When the etch step (*Ge)2(*GeH)Si(OH) + H2O(g) + H2O(g) → (*Ge)(*GeH)Si(OH)2 + *GeH + H2O(g) (H2O breaking the Si-Ge back bond, with a second H2O as the proton's relay) on Si₀.₅Ge₀.₅(100)-(2×1):H (one H per dimer atom) (central Si with r(Si–O) = 1.66 Å and r(Si–Ge) = 2.39, 2.39, 2.46 Å before reaction, scissile bond 2.39 Å, A_cell = 1.22 nm²) is calculated with transition-state theory on r²SCAN+rVV10 (remark: this method missed its lab check on barriers; one random arrangement of the alloy), the log10 of the rate constant of crossing the barrier in s⁻¹ (from the adsorbed state, 25 °C) is -9.9, the log10 of the rate constant of crossing the barrier in s⁻¹ (from the adsorbed state, 250 °C) is -1.0 and the log10 of the rate constant of crossing the barrier in s⁻¹ (from the adsorbed state, 600 °C) is 3.7.

When ZrO₂:Mn (Pca2₁, 3.12% cation-site substitution, 1.56% of O sites vacant for charge balance) (no applied stress, one quasirandom Zr₃₁MnO₆₃ supercell, single-domain homogeneous reversal by way of the T phase (P4_2/nmc)) is calculated with DFT-PBEsol (remark: not checked against measurements), the switching barrier is 32.1 meV per formula unit, the energy of the reversed state relative to the start, with the dopants left in place is 8.4 meV per formula unit and the spontaneous polarization (half the charge switched along c) is 50.2 μC/cm².

We ran transition-state theory on PBE0-D3(BJ) on the gas-phase reaction AlH2(NHMe) → AlH + MeNH2 (remark: not checked against measurements) and found that its log10 of the high-pressure rate constant in s⁻¹ (200 °C) is -16.3, its log10 of the high-pressure rate constant in s⁻¹ (300 °C) is -11.1 and its log10 of the high-pressure rate constant in s⁻¹ (400 °C) is -7.4.

When gaseous WSF (name: fluorosulfidotungsten) is calculated with PBE0-D3(BJ)//ωB97X-D3(BJ) (remark: not checked against measurements), the vertical ionization energy is 9.26 eV, the adiabatic ionization energy is 8.50 eV and the vertical electron affinity is 1.72 eV.